Simulation summary

non-crystalline InGaZnO4 formed by cooling at 270 kelvin per picosecond, O atom (bonded to 1 In and 2 Ga; 2.88 Å from the defect) at an O vacancy (charge 0; the missing O was bonded to 2 In, 1 Ga and 1 Zn; nearest metals Ga at 1.5 Å, Zn at 2.2 Å, In at 2.3 Å, In at 2.8 Å and Ga at 3.3 Å) by LAK on r2SCAN geometries (remark: such values missed their lab check; a learned potential made the glass) -> ¹⁷O quadrupolar coupling constant C_Q 5.59 MHz